Simulation summary

| formula | symmetry | case | theory | result |
|---|---|---|---|---|
| intermetallic IrRh6Zn | No. 123 | Ag atom occupying a Rh lattice site (next to 4 Ir and 8 Rh), 1 in 24 | BEEF-vdW | density of states within about 0.4 eV of the Fermi energy 1.077 states/eV per atom |
| Fe3Pt2Pd2Ni3 | P4mm | Co substituting for Ni (next to 4 Fe, 4 Ni and 4 Pt), 16.7% Co | r2SCAN meta-GGA | density of states within about 0.4 eV of the Fermi energy 0.770 states/eV per atom; spin polarization near the Fermi level -60.04 %; total magnetization of the cell 26.7 Bohr magnetons; highest spin moment of any atom 3.196 Bohr magnetons |
| intermetallic Y5Ag2In | No. 140 | - | DFT (PBEsol) | density of states within about 0.4 eV of the Fermi energy 1.232 states/eV per atom |
| Sc4C2Bi | No. 166 | W atom occupying a Sc lattice site (site 2 of 2), 25% W | vdW-DF-C09 | density of states within about 0.4 eV of the Fermi energy 0.616 states/eV per atom |
| intermetallic CoNi5 | No. 38 | Fe atom occupying a Ni lattice site (site 5 of 5), 1 in 30 | DFT (PBEsol) | density of states within about 0.4 eV of the Fermi energy 1.323 states/eV per atom; spin polarization near the Fermi level -70.59 %; total magnetization of the cell 31.91 Bohr magnetons; highest spin moment of any atom 2.743 Bohr magnetons |
| niobium indium sulfide Nb6InS8 | No. 143 | neutral antisite In on the S sublattice (site 4 of 4), 30-atom cell | r2SCAN meta-GGA | density of states within about 0.4 eV of the Fermi energy 0.338 states/eV per atom |
| hafnium zirconium vanadium nitride Hf5ZrVN7 | No. 160 | C atom occupying a N lattice site (site 5 of 7), 4.76% C | DFT-LDA | density of states within about 0.4 eV of the Fermi energy 0.405 states/eV per atom; highest spin moment of any atom 0.002 Bohr magnetons |
| calcium nickel antimonide Ca6NiSb2 | No. 189 | Sn atom occupying a Sb lattice site, 1 in 12 | r2SCAN meta-GGA | density of states within about 0.4 eV of the Fermi energy 0.572 states/eV per atom |
| Zr5C4N | No. 71 | - | OFR2 | density of states within about 0.4 eV of the Fermi energy 0.173 states/eV per atom |
| zirconium platinum silicide ZrPtSi2 | No. 11 | - | DFT (PBEsol) | density of states within about 0.4 eV of the Fermi energy 0.251 states/eV per atom |
| Y2Pt4GeSi3 | No. 115 | neutral antisite Y on the Pt sublattice (site 1 of 3), 30-atom cell | LAK | density of states within about 0.4 eV of the Fermi energy 0.357 states/eV per atom |
| intermetallic MoPt12In3 | No. 123 | neutral vacancy on the In sublattice (site 2 of 2), 32-atom cell | DFT (PBEsol) | density of states within about 0.4 eV of the Fermi energy 0.721 states/eV per atom |
| BaPdGeSi2 | No. 107 | neutral vacancy on the Pd sublattice, 45-atom cell | DFT (PBEsol) | density of states within about 0.4 eV of the Fermi energy 0.361 states/eV per atom |
| TaNb3As2P2 | C2 | neutral P vacancy, 32-atom cell | HSE06 hybrid DFT | density of states within about 0.4 eV of the Fermi energy 0.284 states/eV per atom |
| ordered W0.5Mo0.5 | No. 38 | - | TM | density of states within about 0.4 eV of the Fermi energy 0.572 states/eV per atom |
| intermetallic Ta2WMn | No. 225 | - | WC | density of states within about 0.4 eV of the Fermi energy 0.637 states/eV per atom |
| iron germanide Fe13Ge3 | No. 221 | Pt atom occupying a Fe lattice site (site 1 of 4), 1 in 26 | DFT (PBEsol) | density of states within about 0.4 eV of the Fermi energy 0.987 states/eV per atom; spin polarization near the Fermi level -5.72 %; total magnetization of the cell 47.48 Bohr magnetons; highest spin moment of any atom 2.475 Bohr magnetons |
| zirconium titanium antimonide ZrTi6Sb6 | No. 191 | Mg atom occupying a Ti lattice site, 1 in 12 | DFT (PBEsol) | density of states within about 0.4 eV of the Fermi energy 0.580 states/eV per atom |
| intermetallic TaNb2Ru5 | No. 55 | Ti atom occupying a Ta lattice site, 1 in 4 | r2SCAN meta-GGA | density of states within about 0.4 eV of the Fermi energy 0.523 states/eV per atom |
| tantalum manganese germanide Ta2Mn3Ge | No. 194 | neutral vacancy on the Ge sublattice, 36-atom cell | HSE12s | density of states within about 0.4 eV of the Fermi energy 0.599 states/eV per atom; spin polarization near the Fermi level 10.02 %; total magnetization of the cell 58.11 Bohr magnetons; highest spin moment of any atom 3.902 Bohr magnetons |
| intermetallic Sr2Au3Al6 | No. 189 | - | HSE06 hybrid DFT | density of states within about 0.4 eV of the Fermi energy 0.359 states/eV per atom |
| intermetallic ZrNbW4 | No. 216 | Hf atom occupying a Zr lattice site, 1 in 4 | HSE06 hybrid DFT | density of states within about 0.4 eV of the Fermi energy 0.371 states/eV per atom |
| B20 NiSi | - | Ru atom occupying a Si lattice site, 1 in 16 | HSEsol | density of states within about 0.4 eV of the Fermi energy 0.258 states/eV per atom |
| intermetallic Mg3Sc3Rh2 | No. 189 | Hf atom occupying a Sc lattice site, 1 in 9 | AM05 | density of states within about 0.4 eV of the Fermi energy 0.735 states/eV per atom |
| yttrium boride YB6 | No. 221 | - | HSE06 hybrid DFT | density of states within about 0.4 eV of the Fermi energy 0.111 states/eV per atom |
| hafnium zirconium nitride HfZr5N3 | No. 65 | - | r²SCAN+SOC | density of states within about 0.4 eV of the Fermi energy 0.446 states/eV per atom |
| NiAgS4 | P2/c | - | HSE06 hybrid DFT | density of states within about 0.4 eV of the Fermi energy 0.471 states/eV per atom |
| PdCo7Si2Ge2 | No. 6 | neutral vacancy on the Co sublattice (site 2 of 7), 24-atom cell | DFT (PBEsol) | density of states within about 0.4 eV of the Fermi energy 0.975 states/eV per atom; spin polarization near the Fermi level -14.60 %; total magnetization of the cell 3.959 Bohr magnetons; highest spin moment of any atom 0.526 Bohr magnetons |
| intermetallic TaTiNb22 | No. 12 | - | HSE06 hybrid DFT | density of states within about 0.4 eV of the Fermi energy 1.197 states/eV per atom |
| yttrium boride YB4 | No. 127 | Zr atom occupying an Y lattice site, 1 in 8 | SG4 | density of states within about 0.4 eV of the Fermi energy 0.117 states/eV per atom |
| intermetallic Ti5Nb5Mo2 | No. 12 | neutral vacancy on the Ti sublattice (next to 6 Mo, 6 Nb and 2 Ti), 36-atom cell | HSE06 hybrid DFT | density of states within about 0.4 eV of the Fermi energy 1.046 states/eV per atom |
| Ti2Al | I4/mmm | neutral H interstitial, 27-atom cell | HSE06 hybrid DFT | density of states within about 0.4 eV of the Fermi energy 0.555 states/eV per atom |